DFT results

| compound | symmetry | experimental value | functional | remark | formation energy from the elements [eV per atom] |
|---|---|---|---|---|---|
| Pb6SSeTe4 | Cm | - | PET-MAD-S 1.6 (machine-learned potential) | - | -0.56 |
| Sc3WHf3N8 | R-3m | - | BLYP | doubtful: it includes the strain energy of another functional's geometry | -1.80 |
| W2FePt9 | P4/mmm | - | r2SCAN+rVV10 | doubtful: it includes the strain energy of another functional's geometry | -0.18 |
| Na2ZrTeO6 | R-3 | - | HSE06 hybrid DFT | - | -2.15 |
| Pt2CoAl3 | P4/mmm | - | HSE06 hybrid DFT | doubtful: it includes the strain energy of another functional's geometry | -0.88 |
| Fe2Ni4SeS3 | Cm | - | PET-OMat-S (machine-learned potential) | - | -0.27 |
| Sn2Cd6Se6TeS | Imm2 | - | optPBE-vdW | doubtful: it includes the strain energy of another functional's geometry | -0.47 |
| WSnO4 | Pnna | WSnO4 (phase not stated): formation enthalpy = -1163 kJ/mol (298 K) | DFT (PBEsol) | - | -1.93 |
| HfTiGe | P4/nmm | - | DFT (PBEsol) | - | -0.74 |
| MgZn7S8 | I-42m | - | DFT-LDA | doubtful: it includes the strain energy of another functional's geometry | -0.94 |
| Ni2Nb2Si3Ge | P4mm | - | WC | - | -0.26 |
| BaIn4As2 | C2/m | - | DFT (PBEsol) | - | -0.29 |